Relaxed structures from a DFT study of interstitial Al at the C core of the basal 90° Shockley partial in SiC (P63mc)

They can include metastable forms and reference structures, such as a clean host or a free molecule. Learned potentials proposed many of the starting structures, and made any amorphous part.

The defect in the dipole's cell (AlC448Si448, charge +1), relaxed in r2SCAN:
897
Lattice="19.5527 -20.1928 -1.5565 17.7566 20.1928 1.5522 0 0 12.3107" pbc="T T T"
C 8.888 -5.496 -0.061
C 17.564 -17.968 -0.014
Si 19.349 -17.344 -0.009
C 19.448 -15.453 -0.009
Si 15.934 -14.795 -0.01
Si 21.234 -14.825 -0.009
C 15.969 -12.905 -0.011
C 21.282 -12.925 -0.012
Si 14.205 -12.274 -0.011
Si 19.51 -12.289 -0.011
Si 24.855 -12.31 -0.019
C 14.205 -10.4 -0.012
C 19.521 -10.398 -0.011
C 24.866 -10.401 -0.014
Si 12.43 -9.79 -0.014
Si 17.743 -9.766 -0.011
Si 23.084 -9.757 -0.012
Si 28.437 -9.756 -0.017
C 12.412 -7.914 -0.019
C 17.721 -7.874 -0.01
C 23.076 -7.848 -0.009
C 28.442 -7.829 -0.01
Si 8.883 -7.352 -0.034
Si 14.174 -7.284 -0.012
Si 19.491 -7.242 -0.009
Si 24.857 -7.199 -0.009
Si 30.234 -7.203 -0.018
C 14.132 -5.406 -0.009
C 19.437 -5.353 -0.008
C 24.828 -5.288 -0.003
C 30.257 -5.287 -0.021
Si 10.648 -4.889 -0.02
Si 5.401 -4.822 -0.023
Si 15.878 -4.749 -0.007
Si 21.203 -4.708 -0.009
Si 32.075 -4.689 -0.012
Si 26.616 -4.618 0.031
C 10.655 -3.055 -0.01
C 5.477 -2.923 -0.022
C 15.778 -2.858 0.001
C 21.088 -2.813 -0.011
C 32.156 -2.783 -0.017
Si 3.761 -2.264 0.008
Si 13.998 -2.254 0.003
Si 19.27 -2.199 -0.006
Si 24.641 -2.117 0.012
Si 30.367 -2.107 -0.029
C 13.798 -0.365 0.028
C 19.061 -0.314 -0.003
C 35.991 -0.307 -0.008
Si 5.819 0.19 0.035
C 26.561 -2.685 0.091
C 4.003 -0.362 0.069
Si 12.018 0.246 0.066
Si 27.167 0.538 0.37
Si 9.484 0.147 1.141
C 8.973 2.043 1.29
C 8.066 -3.003 1.366
Si 25.078 0.535 1.404
C 20.203 -17.988 1.537
Si 21.997 -17.367 1.55
C 22.112 -15.473 1.532
C 16.802 -15.434 1.528
Si 23.914 -14.853 1.531
Si 18.578 -14.809 1.529
C 13.326 -12.881 1.528
C 18.622 -12.914 1.528
C 23.954 -12.945 1.522
Si 16.855 -12.281 1.527
Si 22.177 -12.298 1.526
C 11.55 -10.408 1.526
C 16.86 -10.399 1.527
C 22.192 -10.398 1.527
C 27.543 -10.408 1.52
Si 9.774 -9.806 1.523
Si 15.085 -9.776 1.527
Si 20.409 -9.764 1.528
Si 25.763 -9.755 1.524
C 9.765 -7.939 1.511
C 15.064 -7.893 1.526
C 20.392 -7.865 1.529
C 25.762 -7.834 1.529
Si 11.532 -7.325 1.526
Si 16.826 -7.258 1.529
Si 22.168 -7.227 1.53
Si 27.548 -7.187 1.534
C 11.51 -5.461 1.53
C 6.255 -5.45 1.515
C 16.774 -5.373 1.531
C 22.119 -5.333 1.531
C 27.554 -5.268 1.546
Si 8.028 -4.874 1.458
Si 13.248 -4.791 1.529
Si 18.53 -4.728 1.532
Si 23.892 -4.677 1.533
Si 29.38 -4.655 1.532
C 2.864 -2.89 1.536
C 13.176 -2.9 1.542
C 18.416 -2.835 1.534
C 23.776 -2.783 1.536
C 29.449 -2.758 1.533
Si 6.353 -2.384 1.522
Si 11.411 -2.323 1.525
Si 16.617 -2.218 1.542
Si 21.94 -2.176 1.533
Si 33.106 -2.174 1.527
C 1.308 -0.328 1.548
C 21.695 -0.294 1.53
C 33.348 -0.282 1.501
Si 19.899 0.328 1.54
Si 35.143 0.334 1.524
Si 29.919 0.395 1.525
C 3.27 2.181 1.538
C 14.404 2.179 1.549
C 19.732 2.22 1.541
Si 16.171 2.824 1.544
Si 21.474 2.865 1.539
Si 31.85 2.895 1.544
C 5.242 4.681 1.543
C 10.735 4.72 1.491
C 16.082 4.715 1.541
C 21.402 4.75 1.544
C 31.918 4.78 1.544
Si 7.059 5.311 1.509
Si 12.507 5.341 1.522
Si 17.85 5.356 1.542
Si 28.425 5.459 1.548
C 7.079 7.228 1.52
C 12.465 7.246 1.538
C 17.806 7.252 1.542
C 23.122 7.284 1.547
C 28.427 7.325 1.543
Si 10.673 7.875 1.535
Si 16.022 7.872 1.541
Si 21.346 7.886 1.544
Si 26.652 7.917 1.548
C 10.666 9.787 1.536
C 16.01 9.767 1.542
C 21.331 9.766 1.542
C 26.645 9.779 1.538
Si 14.233 10.407 1.542
Si 19.559 10.393 1.543
Si 24.869 10.383 1.54
C 14.251 12.312 1.545
C 19.57 12.285 1.544
C 24.866 12.254 1.535
Si 16.037 12.928 1.546
Si 21.345 12.891 1.54
C 16.089 14.823 1.548
C 21.384 14.776 1.541
Si 17.881 15.443 1.548
Si 27.656 -2.093 1.607
C 11.185 -0.432 1.594
C 16.401 -0.332 1.559
Si 3.092 0.288 1.572
Si 14.587 0.286 1.584
C 30.078 2.289 1.559
C 24.911 2.387 1.551
Si 5.043 2.808 1.572
Si 10.773 2.822 1.617
Si 26.661 2.992 1.602
C 26.666 4.848 1.573
Si 23.151 5.404 1.551
C 17.99 17.341 1.553
Si 16.239 17.991 1.551
C 28.15 -0.239 1.738
C 6.684 -0.515 1.786
Al 7.215 1.417 1.857
C 8.276 -0.489 2.461
Si 8.812 -2.363 2.918
Si 8.883 -7.34 3.044
C 8.877 -5.473 3.018
Si 24.682 -2.121 3.044
C 24.411 -0.238 3.001
C 30.811 -0.249 3.015
Si 22.556 0.359 3.049
Si 8.733 3.05 3.01
C 7.996 4.749 3.021
C 17.559 -17.967 3.069
Si 19.345 -17.343 3.075
C 19.446 -15.452 3.069
Si 15.945 -14.781 3.068
Si 21.233 -14.825 3.069
C 15.976 -12.897 3.068
C 21.281 -12.925 3.065
Si 14.207 -12.276 3.068
Si 19.509 -12.289 3.067
Si 24.859 -12.312 3.057
C 14.207 -10.403 3.067
C 19.52 -10.398 3.067
C 24.868 -10.402 3.063
Si 12.433 -9.794 3.064
Si 17.742 -9.768 3.067
Si 23.085 -9.758 3.066
Si 28.437 -9.756 3.063
C 12.419 -7.925 3.059
C 17.72 -7.876 3.068
C 23.076 -7.848 3.068
C 28.441 -7.829 3.073
Si 14.176 -7.285 3.064
Si 19.49 -7.244 3.069
Si 24.858 -7.201 3.068
Si 30.234 -7.203 3.075
C 14.135 -5.407 3.065
C 19.436 -5.354 3.071
C 24.831 -5.291 3.069
C 30.259 -5.287 3.084
Si 5.4 -4.827 3.065
Si 10.62 -4.833 3.05
Si 15.879 -4.749 3.071
Si 21.201 -4.71 3.07
Si 32.082 -4.696 3.074
Si 26.62 -4.621 3.075
C 5.477 -2.936 3.071
C 10.574 -2.929 3.056
C 15.777 -2.856 3.078
C 21.082 -2.818 3.071
C 32.175 -2.802 3.079
C 26.569 -2.689 3.079
Si 3.735 -2.295 3.085
Si 13.991 -2.252 3.087
Si 19.268 -2.2 3.074
Si 30.405 -2.111 3.07
C 3.865 -0.418 3.121
C 13.716 -0.374 3.14
C 19.052 -0.316 3.073
C 35.98 -0.306 3.076
Si 0.472 0.314 3.097
Si 17.256 0.312 3.087
Si 32.552 0.36 3.053
C 5.826 1.994 3.062
C 11.731 2.099 3.107
C 17.082 2.205 3.082
C 22.358 2.246 3.081
C 32.702 2.255 3.077
C 27.524 2.378 3.148
Si 13.495 2.785 3.093
Si 18.835 2.844 3.079
Si 24.073 2.93 3.101
Si 34.473 2.87 3.078
Si 29.273 3 3.093
C 13.395 4.688 3.077
C 18.75 4.731 3.08
C 24.034 4.802 3.1
C 29.299 4.853 3.083
Si 9.83 5.324 3.056
Si 15.174 5.34 3.081
Si 20.508 5.374 3.082
Si 25.784 5.446 3.107
Si 31.068 5.437 3.082
C 9.789 7.246 3.073
C 15.135 7.243 3.081
C 20.469 7.263 3.082
C 25.772 7.313 3.091
Si 7.993 7.864 3.067
Si 13.349 7.873 3.081
Si 18.689 7.878 3.081
Si 23.997 7.904 3.085
Si 29.31 7.92 3.082
C 13.338 9.777 3.082
C 18.674 9.765 3.081
C 23.985 9.772 3.079
Si 11.558 10.428 3.08
Si 16.9 10.398 3.082
Si 22.213 10.388 3.08
C 11.569 12.349 3.084
C 16.916 12.296 3.084
C 22.217 12.271 3.08
Si 18.695 12.911 3.084
Si 23.99 12.866 3.073
Si 13.365 12.953 3.083
C 18.743 14.801 3.086
C 13.407 14.853 3.085
Si 20.524 15.41 3.082
Si 15.214 15.465 3.087
C 15.318 17.364 3.088
Si 18.885 17.967 3.093
Si 5.59 0.147 3.241
Si 11.853 0.216 3.197
Si 27.87 0.565 3.443
Si 8.318 0.236 4.333
C 8.051 -3.003 4.495
Si 29.962 0.541 4.473
C 8.84 2.058 4.546
C 20.209 -17.983 4.614
Si 22.011 -17.363 4.618
C 22.115 -15.47 4.605
C 16.8 -15.435 4.607
Si 23.919 -14.86 4.593
Si 18.577 -14.81 4.609
C 13.322 -12.888 4.607
C 18.622 -12.915 4.607
C 23.956 -12.948 4.594
Si 16.855 -12.281 4.607
Si 22.179 -12.299 4.602
C 11.55 -10.408 4.603
C 16.86 -10.398 4.607
C 22.192 -10.399 4.604
C 27.541 -10.408 4.598
Si 9.774 -9.807 4.598
Si 15.085 -9.774 4.605
Si 20.41 -9.763 4.605
Si 25.762 -9.754 4.602
C 9.766 -7.941 4.583
C 15.063 -7.891 4.604
C 20.394 -7.863 4.607
C 25.76 -7.832 4.607
Si 11.53 -7.323 4.589
Si 16.826 -7.257 4.607
Si 22.17 -7.225 4.607
Si 27.543 -7.178 4.612
C 6.253 -5.46 4.596
C 11.507 -5.455 4.582
C 16.773 -5.372 4.61
C 22.126 -5.328 4.608
C 27.532 -5.244 4.625
Si 8.019 -4.872 4.556
Si 13.251 -4.798 4.604
Si 18.529 -4.728 4.61
Si 23.903 -4.67 4.606
Si 29.335 -4.604 4.609
C 2.868 -2.887 4.632
C 13.183 -2.917 4.613
C 18.415 -2.835 4.613
C 23.81 -2.768 4.599
C 29.332 -2.631 4.605
Si 11.421 -2.36 4.631
Si 6.363 -2.321 4.619
Si 16.618 -2.218 4.618
Si 21.952 -2.174 4.603
Si 33.116 -2.175 4.61
C 16.414 -0.332 4.625
C 21.696 -0.294 4.579
C 33.348 -0.283 4.608
Si 14.61 0.288 4.643
Si 19.898 0.327 4.602
Si 35.141 0.335 4.62
Si 25.118 0.386 4.6
C 3.328 2.176 4.647
C 14.423 2.182 4.631
C 19.727 2.22 4.617
C 24.958 2.285 4.632
C 30.136 2.392 4.622
Si 10.736 2.708 4.59
Si 5.17 2.755 4.632
Si 16.181 2.827 4.625
Si 21.468 2.865 4.617
Si 31.884 2.937 4.618
C 5.262 4.663 4.607
C 10.696 4.652 4.625
C 16.086 4.717 4.62
C 21.399 4.751 4.621
C 26.663 4.835 4.649
C 31.938 4.809 4.619
Si 7.07 5.301 4.584
Si 12.483 5.312 4.622
Si 17.852 5.358 4.62
Si 23.145 5.417 4.627
Si 28.425 5.449 4.631
C 7.084 7.224 4.603
C 12.454 7.229 4.617
C 17.808 7.253 4.62
C 23.119 7.292 4.624
C 28.427 7.318 4.623
Si 10.67 7.873 4.614
Si 16.023 7.872 4.62
Si 21.344 7.889 4.621
Si 26.653 7.915 4.626
C 10.665 9.786 4.621
C 16.011 9.767 4.621
C 21.329 9.768 4.619
C 26.645 9.777 4.616
Si 14.234 10.409 4.621
Si 19.558 10.394 4.621
Si 24.87 10.384 4.617
C 14.25 12.315 4.623
C 19.569 12.284 4.622
C 24.867 12.258 4.611
Si 16.037 12.929 4.623
Si 21.343 12.891 4.62
C 16.088 14.823 4.625
C 21.381 14.776 4.622
Si 17.881 15.443 4.627
C 17.989 17.342 4.634
Si 16.236 17.99 4.631
Si 27.376 -2.065 4.674
C 6.571 -0.424 4.698
C 1.321 -0.328 4.65
Si 3.119 0.286 4.687
Si 26.667 2.974 4.675
C 11.026 -0.531 4.839
C 26.892 -0.233 4.799
C 9.476 -0.56 5.514
Si 8.974 -2.388 5.974
C 17.567 -17.966 6.145
C 19.45 -15.45 6.147
Si 15.934 -14.794 6.145
Si 21.239 -14.825 6.145
C 15.969 -12.904 6.145
C 21.283 -12.925 6.143
Si 14.205 -12.274 6.144
Si 19.511 -12.289 6.144
Si 24.855 -12.314 6.133
C 14.205 -10.4 6.143
C 19.521 -10.398 6.144
C 24.866 -10.403 6.14
Si 12.43 -9.789 6.141
Si 17.743 -9.766 6.145
Si 23.084 -9.758 6.143
Si 28.436 -9.758 6.138
C 12.412 -7.914 6.136
C 17.721 -7.874 6.145
C 23.076 -7.848 6.146
C 28.442 -7.83 6.146
Si 8.883 -7.354 6.12
Si 14.173 -7.283 6.143
Si 19.491 -7.243 6.146
Si 24.857 -7.199 6.147
Si 30.233 -7.203 6.138
C 8.888 -5.502 6.091
C 14.131 -5.405 6.147
C 19.438 -5.353 6.148
C 30.256 -5.287 6.135
Si 10.646 -4.887 6.137
Si 5.4 -4.823 6.137
Si 15.877 -4.749 6.149
Si 21.203 -4.708 6.146
Si 32.075 -4.689 6.144
C 10.651 -3.055 6.147
C 5.477 -2.935 6.14
C 21.088 -2.813 6.144
C 32.155 -2.783 6.14
Si 19.27 -2.199 6.15
Si 30.367 -2.107 6.127
C 24.234 -0.262 6.104
C 30.633 -0.216 6.08
Si 22.492 0.35 6.129
Si 32.484 0.371 6.126
Si 7.956 2.729 6.085
C 7.969 4.646 6.116
Si 9.782 5.296 6.142
C 9.766 7.221 6.149
Si 7.984 7.868 6.143
Si 19.354 -17.342 6.15
C 24.828 -5.288 6.152
Si 26.616 -4.618 6.186
C 15.776 -2.857 6.156
C 26.561 -2.685 6.247
Si 3.773 -2.251 6.168
Si 13.994 -2.252 6.159
Si 24.641 -2.117 6.167
C 4.035 -0.355 6.228
C 13.79 -0.365 6.182
C 19.062 -0.314 6.153
C 35.991 -0.307 6.154
Si 12.001 0.24 6.227
Si 0.47 0.319 6.176
Si 17.251 0.311 6.167
C 6.093 2.13 6.181
C 11.722 2.13 6.154
C 17.082 2.204 6.165
C 22.349 2.245 6.152
C 32.689 2.256 6.157
C 27.512 2.355 6.227
Si 13.491 2.8 6.16
Si 18.836 2.841 6.16
Si 24.067 2.934 6.154
Si 29.264 2.948 6.176
Si 34.469 2.868 6.161
C 13.405 4.693 6.158
C 18.75 4.729 6.159
C 24.031 4.804 6.158
C 29.292 4.822 6.169
Si 15.178 5.342 6.158
Si 20.509 5.372 6.16
Si 25.784 5.444 6.181
Si 31.06 5.426 6.16
C 15.135 7.243 6.158
C 20.469 7.262 6.16
C 25.772 7.312 6.167
Si 13.346 7.866 6.156
Si 18.689 7.877 6.16
Si 23.997 7.903 6.162
Si 29.31 7.921 6.16
C 13.339 9.77 6.159
C 18.675 9.765 6.16
C 23.985 9.771 6.156
Si 11.56 10.422 6.16
Si 16.9 10.398 6.16
Si 22.212 10.387 6.158
C 11.575 12.337 6.164
C 16.916 12.296 6.162
C 22.216 12.269 6.158
Si 18.695 12.912 6.162
Si 23.989 12.862 6.152
Si 13.368 12.951 6.164
C 13.412 14.849 6.168
C 18.743 14.801 6.165
Si 20.525 15.413 6.169
Si 15.217 15.464 6.167
C 15.324 17.362 6.171
Si 18.889 17.967 6.18
Si 5.913 0.237 6.29
Si 27.167 0.538 6.525
Si 9.409 0.21 7.359
C 8.066 -3.029 7.516
Si 8.027 -4.881 7.612
Si 25.078 0.535 7.559
C 8.973 2.098 7.56
C 20.222 -17.983 7.691
Si 22.028 -17.363 7.69
C 22.118 -15.47 7.686
C 16.801 -15.432 7.683
Si 23.917 -14.855 7.675
Si 18.577 -14.807 7.683
C 13.325 -12.881 7.684
C 18.622 -12.913 7.682
C 23.955 -12.946 7.677
Si 16.854 -12.281 7.682
Si 22.177 -12.297 7.681
C 11.55 -10.408 7.681
C 16.86 -10.398 7.682
C 22.192 -10.398 7.682
C 27.542 -10.408 7.676
Si 9.774 -9.807 7.678
Si 15.085 -9.776 7.682
Si 20.409 -9.764 7.683
Si 25.761 -9.756 7.679
C 9.765 -7.94 7.666
C 15.064 -7.893 7.681
C 20.392 -7.865 7.685
C 25.761 -7.835 7.684
Si 11.531 -7.325 7.681
Si 16.826 -7.257 7.684
Si 22.168 -7.227 7.685
Si 27.548 -7.187 7.689
C 6.254 -5.459 7.671
C 11.509 -5.462 7.684
C 16.774 -5.372 7.687
C 22.119 -5.333 7.686
C 27.554 -5.268 7.702
Si 13.244 -4.786 7.684
Si 18.529 -4.727 7.687
Si 23.892 -4.677 7.689
Si 29.38 -4.655 7.688
C 2.876 -2.877 7.698
C 13.168 -2.894 7.697
C 18.415 -2.834 7.689
C 23.776 -2.783 7.691
C 29.449 -2.758 7.688
Si 6.365 -2.367 7.681
Si 11.4 -2.308 7.681
Si 16.616 -2.217 7.696
Si 21.94 -2.176 7.688
Si 33.105 -2.174 7.683
C 11.156 -0.417 7.747
C 1.329 -0.322 7.708
C 16.399 -0.331 7.713
C 21.696 -0.294 7.686
C 33.347 -0.281 7.657
Si 3.132 0.297 7.724
Si 14.582 0.287 7.737
Si 19.899 0.328 7.696
Si 35.143 0.336 7.682
Si 29.918 0.395 7.68
C 3.343 2.188 7.709
C 14.402 2.18 7.711
C 19.733 2.22 7.698
C 30.077 2.289 7.714
C 24.911 2.387 7.707
Si 5.172 2.796 7.699
Si 10.771 2.764 7.668
Si 16.171 2.823 7.704
Si 21.475 2.865 7.695
Si 31.849 2.895 7.7
C 5.251 4.691 7.691
C 10.698 4.663 7.684
C 16.082 4.714 7.698
C 21.403 4.75 7.7
C 26.666 4.848 7.729
C 31.917 4.781 7.699
Si 7.061 5.311 7.655
Si 12.484 5.32 7.691
Si 17.85 5.356 7.698
Si 23.152 5.404 7.706
Si 28.425 5.459 7.703
C 7.081 7.228 7.678
C 12.451 7.23 7.694
C 17.806 7.251 7.698
C 23.123 7.284 7.702
C 28.427 7.324 7.698
Si 10.662 7.86 7.69
Si 16.021 7.871 7.698
Si 21.346 7.886 7.699
Si 26.652 7.916 7.703
C 10.662 9.777 7.696
C 16.011 9.766 7.699
C 21.331 9.765 7.697
C 26.645 9.779 7.693
Si 14.233 10.405 7.699
Si 19.559 10.393 7.698
Si 24.869 10.382 7.695
C 14.251 12.311 7.702
C 19.57 12.284 7.7
C 24.866 12.252 7.689
Si 16.037 12.928 7.702
Si 21.344 12.89 7.698
C 16.089 14.822 7.705
C 21.384 14.772 7.701
Si 17.881 15.443 7.706
C 17.989 17.34 7.715
Si 16.24 17.991 7.71
Si 27.656 -2.093 7.763
Si 26.661 2.992 7.757
C 6.737 -0.529 7.914
C 28.15 -0.239 7.893
C 8.27 -0.526 8.624
Si 8.808 -2.36 9.056
Si 7.95 2.726 9.1
C 17.559 -17.965 9.219
Si 19.344 -17.341 9.22
C 19.446 -15.45 9.222
Si 15.945 -14.781 9.223
Si 21.233 -14.822 9.22
C 15.976 -12.897 9.223
C 21.281 -12.923 9.22
Si 14.207 -12.276 9.224
Si 19.508 -12.288 9.222
Si 24.855 -12.311 9.213
C 14.207 -10.403 9.222
C 19.52 -10.398 9.222
C 24.867 -10.402 9.219
Si 12.433 -9.794 9.219
Si 17.741 -9.767 9.222
Si 23.084 -9.758 9.221
Si 28.435 -9.757 9.218
C 12.418 -7.925 9.214
C 17.72 -7.875 9.223
C 23.076 -7.848 9.223
C 28.441 -7.83 9.228
Si 8.883 -7.342 9.2
Si 14.175 -7.284 9.218
Si 19.49 -7.243 9.224
Si 24.858 -7.201 9.223
Si 30.233 -7.203 9.229
C 8.878 -5.478 9.174
C 14.134 -5.406 9.219
C 19.436 -5.354 9.226
C 24.831 -5.291 9.224
C 30.258 -5.287 9.239
Si 5.402 -4.828 9.218
Si 10.619 -4.832 9.204
Si 15.877 -4.747 9.226
Si 21.2 -4.71 9.225
Si 32.081 -4.696 9.229
Si 26.619 -4.621 9.231
C 5.485 -2.947 9.225
C 10.574 -2.933 9.212
C 15.774 -2.853 9.233
C 21.082 -2.818 9.226
C 32.174 -2.802 9.234
C 26.569 -2.689 9.234
Si 3.771 -2.257 9.234
Si 13.986 -2.247 9.239
Si 19.267 -2.2 9.229
Si 24.682 -2.121 9.2
Si 30.404 -2.111 9.225
C 19.051 -0.316 9.228
C 35.986 -0.304 9.231
C 24.411 -0.238 9.156
C 30.81 -0.249 9.171
Si 0.482 0.319 9.247
Si 17.255 0.311 9.241
Si 22.557 0.359 9.204
Si 32.55 0.361 9.208
C 6.066 2.125 9.233
C 11.675 2.123 9.246
C 17.082 2.204 9.239
C 22.358 2.246 9.236
C 32.7 2.256 9.232
Si 13.471 2.786 9.246
Si 18.835 2.843 9.235
Si 34.47 2.872 9.232
Si 29.272 3 9.249
C 7.959 4.643 9.174
C 13.39 4.684 9.233
C 18.752 4.73 9.235
C 29.298 4.853 9.238
Si 9.771 5.284 9.213
Si 15.171 5.337 9.236
Si 20.509 5.373 9.237
Si 31.067 5.438 9.237
C 9.764 7.211 9.227
C 15.13 7.241 9.236
C 20.469 7.263 9.237
C 25.772 7.313 9.246
Si 7.984 7.867 9.219
Si 13.341 7.864 9.235
Si 18.69 7.877 9.236
Si 23.997 7.903 9.241
Si 29.31 7.92 9.238
C 13.336 9.77 9.237
C 18.675 9.765 9.237
C 23.985 9.771 9.235
Si 11.557 10.424 9.235
Si 16.901 10.399 9.237
Si 22.213 10.387 9.236
C 11.568 12.346 9.239
C 16.918 12.297 9.239
C 22.217 12.268 9.236
Si 18.697 12.913 9.239
Si 23.989 12.863 9.229
Si 13.365 12.953 9.239
C 18.747 14.804 9.242
C 13.406 14.852 9.24
Si 20.529 15.419 9.24
Si 15.214 15.465 9.243
C 15.317 17.364 9.245
C 3.96 -0.356 9.267
C 13.707 -0.365 9.294
Si 5.75 0.236 9.289
Si 11.836 0.224 9.338
C 27.524 2.378 9.303
Si 24.073 2.93 9.257
C 24.034 4.802 9.256
Si 25.785 5.446 9.262
Si 18.896 17.973 9.251
Si 27.87 0.565 9.598
Si 8.34 0.214 10.436
C 8.052 -3.008 10.648
Si 29.962 0.541 10.628
C 8.808 2.081 10.622
C 9.765 -7.941 10.74
Si 11.53 -7.323 10.744
C 11.508 -5.456 10.737
Si 8.019 -4.874 10.709
C 21.696 -0.294 10.735
Si 7.066 5.309 10.729
C 20.199 -17.983 10.755
Si 21.989 -17.359 10.756
C 22.11 -15.469 10.758
C 16.799 -15.435 10.762
Si 23.91 -14.852 10.755
Si 18.577 -14.81 10.763
C 13.322 -12.888 10.763
C 18.621 -12.915 10.762
C 23.954 -12.945 10.753
Si 16.855 -12.281 10.763
Si 22.176 -12.297 10.758
C 11.55 -10.408 10.758
C 16.86 -10.398 10.762
C 22.192 -10.398 10.76
C 27.54 -10.406 10.753
Si 9.774 -9.807 10.754
Si 15.085 -9.775 10.76
Si 20.409 -9.763 10.761
Si 25.761 -9.753 10.758
C 15.063 -7.891 10.759
C 20.393 -7.863 10.762
C 25.76 -7.831 10.763
Si 16.825 -7.257 10.762
Si 22.17 -7.225 10.762
Si 27.543 -7.178 10.768
C 6.254 -5.462 10.752
C 16.773 -5.372 10.764
C 22.126 -5.328 10.764
C 27.532 -5.244 10.78
Si 13.253 -4.799 10.758
Si 18.528 -4.727 10.765
Si 23.903 -4.67 10.762
Si 29.335 -4.604 10.764
C 2.877 -2.873 10.773
C 13.187 -2.919 10.768
C 18.414 -2.835 10.768
C 23.81 -2.768 10.754
C 29.332 -2.63 10.761
Si 11.426 -2.365 10.779
Si 6.367 -2.32 10.752
Si 16.617 -2.217 10.772
Si 21.952 -2.174 10.758
Si 33.116 -2.175 10.764
Si 27.376 -2.065 10.829
C 6.587 -0.417 10.83
C 1.338 -0.322 10.795
C 16.412 -0.331 10.779
C 33.348 -0.283 10.762
Si 3.142 0.293 10.808
Si 14.607 0.29 10.794
Si 19.897 0.327 10.757
Si 35.141 0.337 10.771
Si 25.118 0.386 10.755
C 3.36 2.181 10.798
C 14.408 2.182 10.781
C 19.728 2.219 10.772
C 24.958 2.285 10.788
C 30.135 2.392 10.777
Si 10.721 2.699 10.766
Si 5.187 2.787 10.782
Si 16.174 2.826 10.776
Si 21.468 2.865 10.772
Si 31.883 2.938 10.773
Si 26.668 2.974 10.831
C 10.668 4.626 10.757
C 5.261 4.678 10.78
C 16.087 4.715 10.772
C 21.4 4.751 10.776
C 26.663 4.835 10.805
C 31.937 4.81 10.775
Si 12.471 5.303 10.769
Si 17.853 5.357 10.773
Si 23.145 5.416 10.782
Si 28.425 5.449 10.787
C 7.082 7.225 10.755
C 12.443 7.221 10.772
C 17.807 7.252 10.774
C 23.119 7.292 10.779
C 28.427 7.318 10.779
Si 10.661 7.864 10.765
Si 16.023 7.872 10.773
Si 21.344 7.889 10.777
Si 26.653 7.915 10.782
C 10.662 9.779 10.771
C 16.011 9.767 10.775
C 21.329 9.767 10.775
C 26.645 9.777 10.771
Si 14.234 10.408 10.774
Si 19.558 10.394 10.776
Si 24.87 10.383 10.772
C 14.251 12.314 10.777
C 19.57 12.284 10.777
C 24.867 12.256 10.767
Si 16.038 12.929 10.778
Si 21.344 12.891 10.775
C 16.09 14.824 10.78
C 21.383 14.774 10.776
Si 17.882 15.446 10.781
C 17.992 17.346 10.787
Si 16.239 17.992 10.785
C 11.044 -0.533 10.988
C 26.892 -0.233 10.955
C 9.503 -0.559 11.641
Si 8.98 -2.396 12.114
Si 7.995 2.786 12.139
C 30.633 -0.216 12.235
C 24.234 -0.263 12.259
Si 0.469 0.319 12.318
Si 17.25 0.311 12.321
Si 22.492 0.35 12.285
Si 32.484 0.371 12.28
C 11.694 2.138 12.329
C 17.08 2.204 12.317
C 22.349 2.245 12.307
C 32.689 2.256 12.311
Si 13.48 2.801 12.314
Si 18.835 2.841 12.313
Si 24.067 2.934 12.31
Si 29.264 2.948 12.331
Si 34.468 2.868 12.313
C 7.971 4.661 12.269
C 13.407 4.694 12.303
C 18.75 4.729 12.314
C 24.031 4.804 12.314
C 29.292 4.822 12.324
Si 9.796 5.313 12.287
Si 15.18 5.341 12.307
Si 20.508 5.372 12.315
Si 25.784 5.444 12.336
Si 31.061 5.426 12.316
C 9.764 7.228 12.304
C 15.135 7.243 12.31
C 20.469 7.262 12.315
C 25.772 7.312 12.323
Si 7.982 7.871 12.299
Si 13.348 7.869 12.308
Si 18.689 7.877 12.314
Si 23.997 7.903 12.318
Si 29.311 7.921 12.315
C 13.339 9.772 12.31
C 18.675 9.765 12.314
C 23.985 9.771 12.312
Si 11.561 10.423 12.31
Si 16.901 10.399 12.314
Si 22.212 10.387 12.313
C 11.575 12.338 12.316
C 16.917 12.298 12.317
C 22.217 12.268 12.312
Si 18.696 12.914 12.316
Si 23.99 12.861 12.307
Si 13.368 12.951 12.318
C 13.413 14.849 12.322
C 18.747 14.805 12.319
Si 20.529 15.419 12.316
Si 15.217 15.465 12.321
C 15.324 17.363 12.324
Si 18.895 17.972 12.328
C 6.104 2.109 12.408
C 27.512 2.355 12.382
